Computed values

RPBE run on Mn-decorated (21-31) twin boundary of hcp-Ru, segregant areal density 1.07 nm^-2 (remark: the same calculation in r2SCAN missed its lab check) finished: segregation energy from its most stable site in bulk Ru (negative if bound) (most stable site) = -0.33 eV